When the band of the twist of CH2 bonded to two C (mixed with the bend of CH bonded to two C and Ir; wag of CH2 bonded to two C; 5 modes per cell) at the reacting site after the step O-H* + Ir(EtCp)(cod) → O-Ir(cod)* + EtCpH (cod = 1,5-cyclooctadiene) on α-cristobalite SiO2(101) slab bearing 4.9 single silanols (≡Si-OH) per square nanometer of surface (1.6 nm² cell) is calculated with rev-vdW-DF2 (remark: not checked against measurements; the product may have lower forms), the infrared intensity (per cell, field normal to the surface) is 8.2 km/mol.